First-principles data

Task: estimate the ωB97M-V/SMD//B3LYP-D4 result for the first intermediate in the aqueous cleavage of the Si-O bond of Si(NHSiH3)2(OH)-OSiH3 (a cluster model of silicon oxynitride) by HF with H3O⁺ (3 further explicit waters, etchant at 1 mol/L, its parts already together, associative path; at this point: adduct).
Answer: bond order (Wiberg) of the Si–O linkage to the departing fragment 0.67, IAO charge on the central Si atom 1.84 e, IAO charge on the leaving O -1.01 e and Si–F Wiberg index for the newly created bond 0.47

Q: What does ωB97M-V/SMD//B3LYP-D4 give for the intermediate in the aqueous cleavage of the Si-O bond of Si(OH)2-O in the ring Si(OH)2O(Si(OH)2O)2 (a cluster model of strained SiO2) by HF2⁻ (3 further explicit waters, etchant at 1 mol/L, associative path; at this point: adduct)?
A: The bond order (Wiberg) of the Si–O linkage to the departing fragment is 0.52, the IAO charge on the central Si atom is 1.91 e, the IAO charge on the leaving O is -1.02 e and the Si–F Wiberg index for the newly created bond is 0.48.

Task: estimate the ωB97M-V/SMD//B3LYP-D4 result for the first transition state in the aqueous cleavage of the Si-O bond of Si(OSi(OH)3)2F-OSi(OH)3 (a cluster model of SiO2) by acid hydrolysis with H3O⁺ (3 further explicit waters, etchant at 1 mol/L, associative path; at this point: Si-O forms).
Answer: bond order (Wiberg) of the Si–O linkage to the departing fragment 0.64, IAO charge on the central Si atom 1.98 e, IAO charge on the leaving O -1.02 e and forming-bond Si–O Wiberg index 0.23

Q: What does ωB97M-V/SMD//B3LYP-D4 give for the first transition state for Si-O bond cleavage by HF with H₃O⁺ in the SiO₂ cluster model Si(OSiH₃)(OH)F-OSiH₃ in water (3 further explicit waters, etchant at 1 mol/L, its parts already together, associative path; at this point: Si-F forms and H transfer)?
A: The bond order (Wiberg) of the Si–O linkage to the departing fragment is 0.75, the IAO charge on the central Si atom is 1.96 e, the IAO charge on the leaving O is -1.01 e and the forming-bond Si–F Wiberg index is 0.20.

Q: What does ωB97M-V/SMD//B3LYP-D4 give for the third saddle point along the reaction path for Si–O bond rupture by NH₃ in water-solvated Si(OSiH₃)₂F-OSiH₃ (cluster model for SiO₂) (3 further explicit waters, etchant at 1 mol/L, associative path; at this point: 3 H transfers)?
A: The bond order (Wiberg) of the Si–O linkage to the departing fragment is 0.55, the IAO charge on the central Si atom is 1.82 e and the IAO charge on the leaving O is -1.02 e.

Task: estimate the ωB97M-V/SMD//B3LYP-D4 result for the second transition state in the aqueous cleavage of the Si-O bond of Si(OH)2(O⁻)-OSiH3 (a cluster model of SiO2 in an alkali) by HF2⁻ (3 further explicit waters, etchant at 1 mol/L, associative path; at this point: Si-O breaks) (remark: continuum solvation is poor at so high a charge).
Answer: bond order (Wiberg) of the Si–O linkage to the departing fragment 0.21, IAO charge on the central Si atom 1.93 e and IAO charge on the leaving O -1.08 e

Q: What does ωB97M-V/SMD//B3LYP-D4 give for the second intermediate in the aqueous cleavage of the Si-O bond of Si(OH)F2-OSiH3 (a cluster model of SiO2) by HF with H3O⁺ (3 further explicit waters, etchant at 1 mol/L, its parts already together, associative path; at this point: adduct)?
A: The bond order (Wiberg) of the Si–O linkage to the departing fragment is 0.44, the IAO charge on the central Si atom is 2.04 e and the IAO charge on the leaving O is -0.87 e.

Q: What does ωB97M-V/SMD//B3LYP-D4 give for the first transition state in the aqueous cleavage of the Si-O bond of Si(OH)3-OTi(OH)3 (a cluster model of a silicate of Ti) by water (3 further explicit waters, in pure water, associative path; at this point: Si-O forms and H transfer)?
A: The bond order (Wiberg) of the Si–O linkage to the departing fragment is 0.64, the IAO charge on the central Si atom is 1.87 e, the IAO charge on the leaving O is -0.82 e and the forming-bond Si–O Wiberg index is 0.43.

Q: What does ωB97M-V/SMD//B3LYP-D4 give for the first TS on the Si–O cleavage pathway for F⁻ attack on the SiO₂ model cluster Si(OSiH₃)(OH)₂-OH in aqueous solution (3 further explicit waters, etchant at 1 mol/L, associative path; at this point: Si-F forms)?
A: The bond order (Wiberg) of the Si–O linkage to the departing fragment is 0.72, the IAO charge on the central Si atom is 1.91 e, the IAO charge on the leaving O is -0.90 e and the forming-bond Si–F Wiberg index is 0.21.

Q: What does ωB97M-V/SMD//B3LYP-D4 give for the first transition state (TS1) of Si–O bond cleavage by H2O, assisted by H₂SO₄, in the Si(OH)F₂-OSiH₃ cluster model of SiO₂ in water (3 further explicit waters, etchant at 1 mol/L, its parts already together, associative path; at this point: Si-O forms)?
A: The bond order (Wiberg) of the Si–O linkage to the departing fragment is 0.69, the IAO charge on the central Si atom is 2.01 e, the IAO charge on the leaving O is -1.01 e and the forming-bond Si–O Wiberg index is 0.23.

Q: What does ωB97M-V/SMD//B3LYP-D4 give for the first transition state in the aqueous cleavage of the Si-O bond of SiH2(OH)-OSiH3 (a cluster model of hydrogen silsesquioxane) by F⁻ (3 further explicit waters, etchant at 1 mol/L, associative path; at this point: Si-F forms)?
A: The bond order (Wiberg) of the Si–O linkage to the departing fragment is 0.65, the IAO charge on the central Si atom is 1.39 e, the IAO charge on the leaving O is -1.04 e and the forming-bond Si–F Wiberg index is 0.15.

Task: estimate the ωB97M-V/SMD//B3LYP-D4 result for the second intermediate in Si–O bond cleavage of Si(OSiH₃)(OH)₂-OSiH₃ (SiO₂ cluster model) by HF in water (6 further explicit waters, etchant at 1 mol/L, associative path; at this point: adduct).
Answer: bond order (Wiberg) of the Si–O linkage to the departing fragment 0.35, IAO charge on the central Si atom 1.92 e, IAO charge on the leaving O -0.86 e and Si–F Wiberg index for the newly created bond 0.53

Q: What does ωB97M-V/SMD//B3LYP-D4 give for the intermediate in the aqueous cleavage of the Si-O bond of Si(OH)3-OH by F⁻ with NH4⁺ (3 further explicit waters, etchant at 1 mol/L, its parts already together, associative path; at this point: adduct)?
A: The bond order (Wiberg) of the Si–O linkage to the departing fragment is 0.56, the IAO charge on the central Si atom is 1.91 e, the IAO charge on the leaving O is -0.91 e and the Si–F Wiberg index for the newly created bond is 0.46.

Q: What does ωB97M-V/SMD//B3LYP-D4 give for the second transition state of water attack on the SiO₂ model cluster Si(OH)₃-OSiF₃ in aqueous solution (Si–O cleavage pathway) (3 further explicit waters, in pure water, associative path; at this point: H transfer)?
A: The bond order (Wiberg) of the Si–O linkage to the departing fragment is 0.49, the IAO charge on the central Si atom is 1.89 e and the IAO charge on the leaving O is -1.04 e.

Task: estimate the ωB97M-V/SMD//B3LYP-D4 result for the first transition state in the aqueous cleavage of the Si-O bond of Si(CH3)3-OSiH3 (a cluster model of a low-k organosilicate) by OH⁻ with N(CH3)4⁺ (3 further explicit waters, etchant at 1 mol/L, its parts already together, associative path; at this point: Si-O forms).
Answer: bond order (Wiberg) of the Si–O linkage to the departing fragment 0.57, IAO charge on the central Si atom 1.52 e, IAO charge on the leaving O -1.03 e and forming-bond Si–O Wiberg index 0.20

Task: estimate the ωB97M-V/SMD//B3LYP-D4 result for the third intermediate in the aqueous cleavage of the Si-O bond of Si(OSiH3)(OH)2-OSiH3 (a cluster model of SiO2) by water (helped by NH4⁺) (3 further explicit waters, etchant at 1 mol/L, associative path; at this point: adduct).
Answer: bond order (Wiberg) of the Si–O linkage to the departing fragment 0.32, IAO charge on the central Si atom 1.87 e and IAO charge on the leaving O -0.84 e

Q: What does ωB97M-V/SMD//B3LYP-D4 give for the third transition state in the aqueous cleavage of the Si-O bond of SiF3-OSi(OSiH3)3 (a cluster model of SiO2) by HF with H3O⁺ (3 further explicit waters, etchant at 1 mol/L, its parts already together, associative path; at this point: H transfer)?
A: The bond order (Wiberg) of the Si–O linkage to the departing fragment is 0.46, the IAO charge on the central Si atom is 2.00 e and the IAO charge on the leaving O is -0.90 e.

Q: What does ωB97M-V/SMD//B3LYP-D4 give for the first intermediate in the aqueous cleavage of the Si-O bond of Si(OH)2-O in the ring Si(OH)2O(SiH2O) (a cluster model of strained SiO2) by OH⁻ (3 further explicit waters, etchant at 1 mol/L, associative path; at this point: adduct)?
A: The bond order (Wiberg) of the Si–O linkage to the departing fragment is 0.50, the IAO charge on the central Si atom is 1.81 e and the IAO charge on the leaving O is -1.08 e.

Q: What does ωB97M-V/SMD//B3LYP-D4 give for the first intermediate on the reaction path for Si–O cleavage by OH⁻(aq) in SiO₂ modeled as the SiF₃-OSiH₃ cluster (3 further explicit waters, etchant at 1 mol/L, associative path; at this point: adduct)?
A: The bond order (Wiberg) of the Si–O linkage to the departing fragment is 0.64, the IAO charge on the central Si atom is 1.99 e and the IAO charge on the leaving O is -1.01 e.

Q: What does ωB97M-V/SMD//B3LYP-D4 give for the first intermediate in the aqueous cleavage of the Si-O bond of Si(OSiH3)(OH)2-OSiH3 (a cluster model of SiO2) by H2O2 (keeping its O-O bond) (3 further explicit waters, etchant at 1 mol/L, associative path; at this point: adduct)?
A: The bond order (Wiberg) of the Si–O linkage to the departing fragment is 0.58, the IAO charge on the central Si atom is 1.86 e and the IAO charge on the leaving O is -1.03 e.

Task: estimate the ωB97M-V/SMD//B3LYP-D4 result for the third saddle point along the reaction path for Si–O bond rupture by HF in water-solvated Si(OSiH₃)(OH)₂-OSiH₃ (cluster model for SiO₂) (1 further explicit water, etchant at 1 mol/L, associative path; at this point: Si-O breaks).
Answer: bond order (Wiberg) of the Si–O linkage to the departing fragment 0.20, IAO charge on the central Si atom 1.96 e and IAO charge on the leaving O -0.87 e

Task: estimate the ωB97M-V/SMD//B3LYP-D4 result for the third transition state in the aqueous cleavage of the Si-O bond of Si(C3H7)(OH)2-OSiH3 (a cluster model of a low-k film or a silane's monolayer) by HF with H3O⁺ (3 further explicit waters, etchant at 1 mol/L, its parts already together, associative path; at this point: Si-O breaks).
Answer: bond order (Wiberg) of the Si–O linkage to the departing fragment 0.20, IAO charge on the central Si atom 1.84 e and IAO charge on the leaving O -0.85 e

Task: estimate the ωB97M-V/SMD//B3LYP-D4 result for the third transition state in the aqueous cleavage of the Si-O bond of Si(CH3)(OH)2-OH (a cluster model of a low-k organosilicate) by HF (3 further explicit waters, etchant at 1 mol/L, associative path; at this point: Si-O breaks).
Answer: bond order (Wiberg) of the Si–O linkage to the departing fragment 0.21, IAO charge on the central Si atom 1.86 e and IAO charge on the leaving O -0.77 e

Q: What does ωB97M-V/SMD//B3LYP-D4 give for the first transition state in the aqueous cleavage of the Si-O bond of Si(OH)3-OHf(OH)3 (a cluster model of a silicate of Hf) by HF2⁻ (3 further explicit waters, etchant at 1 mol/L, associative path; at this point: Si-F forms and H transfer)?
A: The bond order (Wiberg) of the Si–O linkage to the departing fragment is 0.71, the IAO charge on the central Si atom is 1.89 e, the IAO charge on the leaving O is -0.94 e and the forming-bond Si–F Wiberg index is 0.25.